{"formula": "(110) MoSi2-type Ti₂Zn surface", "case": "8.5 Å slab", "xc": "RPBE", "remark": "doubtful: it includes the strain energy of another functional's geometry", "surface energy σ [J/m2]": 2.02}
{"formula": "(11-20) rhombohedral Cs₄CdAsP surface", "sg": "R3m", "case": "9.3 Å slab", "xc": "r²SCAN", "⟨d_NN⟩ [Å]": 3.066, "vertical distance between the film's topmost and bottommost nuclei [Å]": 6.502, "minimum atomic pair distance r_min [Å]": 2.388}